Simulation summary

DFT-PBEsol predicts that a neutral Ga-on-Ir antisite (Ga(Ir)) (9-fold site) in monoclinic GaIr4Y4 in C2/m, No. 12 (simulation box of 27 atoms) has an electronic DOS in a window of about ±0.4 eV centered on the Fermi energy of 0.637 states/eV per atom.

DFT-HSE06 gives Se substituting for Te (3-fold site) in Cr4VTe8 in P-3m1 (1 in 16) an electronic DOS in a window of about ±0.4 eV centered on the Fermi energy of 0.267 states/eV per atom, a spin polarisation near the Fermi level of 40.88 %, a net μ_spin per cell of 27.17 μ_B and a maximum site-projected spin moment of 3.563 μ_B.

DFT-r2SCAN gives tetragonal Zn3BN3 in P4/mmm, No. 123 an electronic DOS in a window of about ±0.4 eV centered on the Fermi energy of 0.046 states/eV per atom.

DFT-HSE06 predicts that substitutional Cd on the Zn site (Cd(Zn)) (4-fold site) in orthorhombic GaZn3Ca2Ge4 in C222, No. 21 (substitution level 1/9) has an electronic DOS in a window of about ±0.4 eV centered on the Fermi energy of 0.182 states/eV per atom.

DFT-PBEsol predicts that a neutral Ta monovacancy (V(Ta)) (site 2 of 7) in orthorhombic W3Ta13 in Amm2, No. 38 (simulation box of 32 atoms) has an electronic DOS in a window of about ±0.4 eV centered on the Fermi energy of 1.076 states/eV per atom.

BEEF-vdW predicts that monoclinic Sc3AsSe2 in C2/m, No. 12 has an electronic DOS in a window of about ±0.4 eV centered on the Fermi energy of 0.541 states/eV per atom.

HISS gives substitutional Cd on the Cu site (Cd(Cu)) in Cu3Au-type Cu3Pt (substitution level 1/24) an electronic DOS in a window of about ±0.4 eV centered on the Fermi energy of 0.193 states/eV per atom.

DFT-r2SCAN predicts that tetragonal Zn4Pd5Pt4 in I4/m, No. 87 has an electronic DOS in a window of about ±0.4 eV centered on the Fermi energy of 0.609 states/eV per atom.